Computed values

orthorhombic CaYLuO<sub>4</sub> (No. 36) by HSE06 (remark: doubtful: it includes the strain energy of another functional's geometry) → formation energy referenced to the Cmcm phases of CaLu<sub>2</sub>O<sub>4</sub> and CaY<sub>2</sub>O<sub>4</sub> 0.236 meV atom⁻¹
monoclinic Ca<sub>2</sub>Y<sub>3</sub>LuO<sub>8</sub> (No. 8) by HSE06 (remark: doubtful: it includes the strain energy of another functional's geometry) → formation energy referenced to the Cmcm phases of CaLu<sub>2</sub>O<sub>4</sub> and CaY<sub>2</sub>O<sub>4</sub> 0.576 meV atom⁻¹